We ran r2SCAN+rVV10 on a 4-atom Cu cluster on TiN(111), with a full layer of O in the places of the next N (lowest heaped or upright form) (remark: an idealized termination) and found that its closest Cu···Cu contact within the cluster is 2.33 Å, its shortest adsorbate–O(surface) distance is 1.86 Å, its sum of the Bader charges of the cluster atoms is 1.32 e, its net Hirshfeld spin moment of the cluster is 0.0 μB and its adhesion energy relative to the free cluster frozen in its supported geometry (positive = bound) is 4.45 eV.